First-principles data

Co2Al3 (I4/mmm, #139) | v2-sregTM | DOS near E_F (about ±0.2 eV) 0.273 states/eV per atom | near-E_F spin polarization 58.16 % | highest spin moment of any atom 0.661 μB
Ca2Ni3AlSi4 (P-4m2, #115), Hg_{Al} defect, sublattice concentration 1/4 | HSE | DOS near E_F (about ±0.4 eV) 0.299 states/eV per atom
MgCd4Se2Te3 (R3m, #160), (11-20) surface plane, film thickness 8.9 Å | HSE | valence band maximum below the vacuum level 6.1 eV
6H-barium ruthenate (P6_3/mmc, #194), Sn_{Ru} defect (site 2 of 2), sublattice concentration 1/6 | r²SCAN (remark: doubtful: a missing or small moment may come from starting with too little spin, or none) | DOS near E_F (about ±0.4 eV) 0.621 states/eV per atom